Simulation summary

Calculations on a free-standing (110) film of 12 cation layers cut from monoclinic (P21/c) ZrO2 (bare) with r²SCAN+rVV10 (remark: not checked against measurements) yield an effective coordination number in cation layer 1 from the surface, averaged over both faces of 5.3, an effective coordination number in cation layer 2 from the surface, averaged over both faces of 6.5, an effective coordination number in cation layer 3 from the surface, averaged over both faces of 6.7, an effective coordination number in cation layer 4 from the surface, averaged over both faces of 6.7, an effective coordination number in cation layer 5 from the surface, averaged over both faces of 6.7 and an effective coordination number in cation layer 6 from the surface, averaged over both faces of 6.7. With r²SCAN+rVV10, we obtain for a (010)-oriented freestanding β-Ga2O3 (C2/m) film 10 cation layers thick (orientation given for a 12.2 × 3.0 × 5.8 Å bulk cell, top and bottom each with 3 × (O exchanged for 2 F) per 69 Å²) (remark: not checked against measurements) an effective coordination number in cation layer 1 from the surface, averaged over both faces of 4.8, an effective coordination number in cation layer 2 from the surface, averaged over both faces of 4.9, an effective coordination number in cation layer 3 from the surface, averaged over both faces of 4.8, an effective coordination number in cation layer 4 from the surface, averaged over both faces of 4.9 and an effective coordination number in cation layer 5 from the surface, averaged over both faces of 4.9. Calculations on an unsupported (101) nanosheet comprising 8 cationic layers of orthorhombic Pca21-HfO2 (c-axis polarization, 1 H2O added to each side of the slab, in-plane cell area 36 Å²) with r²SCAN+rVV10 (remark: not checked against measurements; it may have no barrier to the lower form; only metastable) yield a CN_eff (cation layer 1 from the polarization's positive face) of 5.9, a CN_eff (cation layer 2 from the polarization's positive face) of 6.3, a CN_eff (cation layer 3 from the polarization's positive face) of 6.7, a CN_eff (cation layer 4 from the polarization's positive face) of 6.5, a CN_eff (cation layer 5 from the polarization's positive face) of 6.3 and a CN_eff (cation layer 6 from the polarization's positive face) of 6.5. Calculations on a freestanding anatase (I41/amd) TiO2 (101) slab with 4 cation layers (2×1 lateral supercell (A = 39 Å²), top and bottom surfaces each carrying 2 HF) with r²SCAN+rVV10 (remark: not checked against measurements) yield an effective coordination number in cation layer 1 from the surface, averaged over both faces of 5.8 and an effective coordination number in cation layer 2 from the surface, averaged over both faces of 5.9. With r²SCAN+rVV10, we obtain for an unsupported (001) nanosheet comprising 6 cationic layers of orthorhombic Pca21-Hf0.5Zr0.5O2 (polar axis c, Hf and Zr in alternate planes, at +1.5% biaxial strain, with 1 × (OH⁻ added on the positive face and H⁺ added on the negative face) per 27 Å² cell) (remark: not checked against measurements) a CN_eff (cation layer 1 from the polarization's positive face) of 5.5, a CN_eff (cation layer 2 from the polarization's positive face) of 6.8, a CN_eff (cation layer 3 from the polarization's positive face) of 6.7, a CN_eff (cation layer 4 from the polarization's positive face) of 6.8, a CN_eff (cation layer 5 from the polarization's positive face) of 6.5 and a CN_eff (cation layer 6 from the polarization's positive face) of 5.6. With r²SCAN+rVV10, we obtain for a free-standing (11-20) film of 5 cation layers cut from α (corundum, R-3c) Al2O3 (indexed on a 4.8 × 4.8 × 13.0 Å cell, bare) (remark: not checked against measurements) an effective coordination number in cation layer 1 from the surface, averaged over both faces of 4.5, an effective coordination number in cation layer 2 from the surface, averaged over both faces of 5.8 and an effective coordination number in cation layer 3 from the surface, averaged over both faces of 5.8. Calculations on a free-standing (11-20) film of 10 cation layers cut from wurtzite (P63mc) AlN (with 1 HF taken up on each face per 27 Å² cell) with r²SCAN+rVV10 (remark: not checked against measurements) yield an effective coordination number in cation layer 1 from the surface, averaged over both faces of 3.4, an effective coordination number in cation layer 2 from the surface, averaged over both faces of 4.0, an effective coordination number in cation layer 3 from the surface, averaged over both faces of 4.0, an effective coordination number in cation layer 4 from the surface, averaged over both faces of 4.0 and an effective coordination number in cation layer 5 from the surface, averaged over both faces of 4.0.